Simulation summary

When tetragonal strontium titanium ruthenium oxide Sr2TiRuO6 (I4/m) (-3.6% biaxial strain in (100), no Poisson relaxation) is calculated with MACE-MPA-0 (machine-learned potential), the strain energy is 38.54 meV/atom and the half-trace of the in-plane stress tensor (compression negative) is -14.83 GPa.
We ran GGA-PBEsol on anatase titanium dioxide ([110] axis strained uniaxially by +2%) and found that its lowest zone-center optical phonon frequency (negative if imaginary) is 124.0 cm^-1.
We ran GGA-PBE on rhombohedral ordered Mg0.2Zn0.8O (R-3m) (+1.12% shear, axes [0001] and [11-20]) and found that its average electron effective mass is 0.20 m₀.
When monoclinic tantalum niobium nitride Ta5NbN6 (Cm) ([010] axis strained uniaxially by -1%) is calculated with GGA-PBE, the strain energy is 2.216 meV/atom and the uniaxial stress σ (positive in tension) is -5.781 GPa.
When monoclinic Y2O3 (C2/m) is calculated with MACE-MPA-0+D3(BJ) (machine-learned potential), the E_f is -3.76 eV per atom. Measurements on Y2O3 (cubic, Ia-3) find a formation enthalpy of -455.4 kcal/mol, or -3.95 eV/atom (298 K).
When monoclinic cobalt nickel germanide CoNiGe2 (P21) is calculated with GGA-PBEsol, the mean Ni-site bond distance (CN = 13) is 2.635 Å.
When trigonal titanium orthosilicate (P-3m1) is calculated with PET-OMat-S (machine-learned potential), the cell volume per atom is 20.6 Å³/atom.
We ran GGA-PBE on orthorhombic tin bismuth tantalum oxide Sn2BiTaO6 (Pmm2) and found that its hole conductivity effective mass (directional harmonic mean) is 1.396 m₀.
When tetragonal Y6AlC2Pb (P4/mmm) (-3% equibiaxial strain in (001)) is calculated with DFT-LDA, the cell length a is 4.659 Å, the cell length c is 9.715 Å, the crystal density is 6.235 g cm⁻³, the mean distance to the closest neighbouring atom is 2.543 Å, the shortest Y–neighbor distance in the first coordination shell is 2.331 Å and the d_max from Y to its first coordination shell is 2.443 Å.
When monoclinic strontium gallate (Cc) is calculated with MACE-MPA-0 (machine-learned potential), the lowest zone-center optical phonon frequency (negative if imaginary) is 60.32 cm^-1.
We ran GGA-PBE on hexagonal intermetallic AuNiIn (P63/mmc) (remark: doubtful: it includes the strain energy of another functional's geometry) and found that its E_f is -0.06 eV per atom.
We ran GFN1-xTB (tight binding) on NbWS4 (Cm) and found that its average DOS within approximately ±0.2 eV of the Fermi level is 0.733 states/eV per atom.
We ran GGA-PBE on tetragonal K5NBr2 (P4/mmm) (at 0.5 gigapascals) and found that its cell length a is 4.788 Å, its cell length c is 11.64 Å, its crystal density is 2.299 g cm⁻³, its mean distance to the closest neighbouring atom is 3.122 Å, its shortest K–neighbor distance in the first coordination shell is 2.879 Å and its d_max from K to its first coordination shell is 3.865 Å.
When trigonal zirconium niobium nitride ZrNb2N3 (P-3m1) (cell parameters taken from TiNb2N3) is calculated with LDA (VWN), the average DOS within approximately ±0.2 eV of the Fermi level is 0.381 states/eV per atom.
We ran MACE-MPA-0 (machine-learned potential) on tetragonal lithium gold nitride LiAu2N (P4/mmm) and found that its E_f is 0.21 eV per atom.
We ran SevenNet-l3i5 (machine-learned potential) on orthorhombic lead scandium niobate (Pmm2) and found that its E_f is -2.25 eV per atom.